Calculated properties

InCs2P (space group #38)
functional: optB88-vdW
E_f: -0.48 eV atom⁻¹

V2WTaC4 (space group #10)
functional: PET-OMat-S (machine-learned potential)
E_f: -0.34 eV atom⁻¹

Al7Sr2Mg (space group #115)
functional: WC
remark: doubtful: it includes the strain energy of another functional's geometry
E_f: -0.26 eV atom⁻¹

Cu4Ag (space group #87)
functional: r2SCAN+SOC
remark: doubtful: it includes the strain energy of another functional's geometry
E_f: 0.08 eV atom⁻¹

PbCrS2 (space group #166)
functional: HSE06
E_f: -0.76 eV atom⁻¹

Sr2SiO4 (space group #11)
functional: r2SCAN+rVV10
E_f: -3.28 eV atom⁻¹
lab value: Sr2SiO4 (phase not stated): formation enthalpy -2304.5 kJ/mol (298 K)

Na2TaBiO6 (space group R3)
functional: RPA@r2SCAN
E_f: -2.03 eV atom⁻¹

CuMgP (space group #216)
functional: LDA
E_f: -0.39 eV atom⁻¹

K2SiCl6 (space group #225)
functional: N12
E_f: -1.48 eV atom⁻¹

Zn2Pd2Sc (space group #164)
functional: PBEsol
E_f: -0.52 eV atom⁻¹

Ni3PdIn8 (space group Pm-3m)
functional: LDA
E_f: -0.25 eV atom⁻¹

GaLiS2 (space group #122)
functional: SevenNet-0 (machine-learned potential)
E_f: -1.03 eV atom⁻¹